Crystal & System & Functional & Remark & Reaction energy (each species adsorbed separately) [eV] \\
\hline
HCOOH* dissociation into HCO* and OH* on Rh(100) & - & optB88-vdW//rev-vdW-DF2 & not checked against measurements & -0.70 \\
reaction SiH* → H* + Si* on Si-terminated Mo3Si(110) precovered with 5.9 O per nm² & 1.35 nm² cell & r2SCAN+rVV10//rev-vdW-DF2 & not checked against measurements & 0.18 \\
reaction MoCp2* + O* → Mo(cyclo[CCHCHCHCH])(Cp)* + OH* on Mo(111) & - & rev-vdW-DF2 & this method puts whole depositions too far uphill; an adsorbate's ring lies on the surface, and has nearly left its metal & 0.28 \\
scission of chemisorbed Ni(CO) into adsorbed Ni and adsorbed CO on Al-terminated NiAl(100) & - & RPBE//rev-vdW-DF2 & this method puts whole depositions too far uphill & 0.59 \\